| compound | case | functional | remark | result |
|---|---|---|---|---|
| clean Si(111)-2×2 with adatoms | reaction Si2Cl6(g) → Si2Cl5* + Cl* (dissociative adsorption; Si2Cl5 goes to the Si rest atom and Cl to the Si adatom) at an adatom and the nearest rest atom (bare Si and bare Si), 1.54 nm² cell | RPBE//r²SCAN+rVV10 | r2SCAN+rVV10 missed its lab check on barriers | forward reaction barrier from the adsorbed state 0.65 eV; apparent activation energy (TS relative to the separated reactants) 0.89 eV; activation energy of the reverse reaction 1.97 eV; overall reaction barrier, maximum energy rise from any state to a subsequent state 0.89 eV |
| dried amorphous SiO2, with strained, exposed Si and 1.4 free OH per nm² | reaction O-H* + AlMe3 → O-AlMe2* + CH4 (first ligand exchange), 1.45 nm² cell | r²SCAN+rVV10 | this method missed its lab check on barriers; one patch of a glass that a learned potential made | forward reaction barrier from the adsorbed state 0.38 eV; apparent activation energy (TS relative to the separated reactants) -0.66 eV; reverse activation energy from the adsorbed products 1.77 eV |
| Ge(110) with a monolayer of H (one on each outermost Ge atom) | etch step (*Ge)(*GeH)2Ge• + CH3Cl(g) → (*Ge)(*GeH)2GeCl + CH3(g) (the dangling bond taking Cl from CH3Cl), in-plane cell area of 1.36 nm² | HSE06-D3(BJ)//r²SCAN+rVV10 with a CCSD(T) cluster correction | this method missed its lab check on barriers; semilocal DFT tends to lower or remove radicals' barriers | ΔE‡ relative to the adsorbed reactants 0.70 eV; E(TS) − E(separated reactants) 0.46 eV; reverse activation energy relative to the adsorbed products 0.72 eV; effective activation energy E$_a$,eff (largest rise from any state to any subsequent state, desorption included) 0.70 eV |